NiPt3 [P-3m1]
functional: r²SCAN
enthalpy of formation: -0.09 eV per atom

KVO3 [Cm]
functional: r²SCAN
enthalpy of formation: -2.48 eV per atom
expt.: KVO3 (orthorhombic, Pbcm): formation enthalpy = -1170 kJ/mol

Rb2MgCl4 [I4/mmm]
functional: r²SCAN+rVV10
enthalpy of formation: -2.31 eV per atom

CsNaCa2Re2O10 [P4/nmm]
functional: GGA-PBEsol
enthalpy of formation: -2.21 eV per atom

LiY7Ni7TiF40 [P1]
functional: r²SCAN+U
enthalpy of formation: -3.45 eV per atom

alpha-Gd
functional: r²SCAN
enthalpy of formation: 0.00 eV per atom

BaGaI3 [Pnma]
functional: HSE
enthalpy of formation: -1.34 eV per atom

La4Pd2I3 [P-3m1]
functional: r²SCAN+rVV10
enthalpy of formation: -1.18 eV per atom

RbIr4GaAl2Si [P4/nmm]
functional: r²SCAN
enthalpy of formation: -0.67 eV per atom

ScZr2N3 [Immm]
functional: r²SCAN
enthalpy of formation: -2.05 eV per atom

Ba2TcO5 [Pnma]
functional: r²SCAN
enthalpy of formation: -2.47 eV per atom

Ca3Mg2Cu2As4 [P-3m1]
functional: r²SCAN
enthalpy of formation: -1.02 eV per atom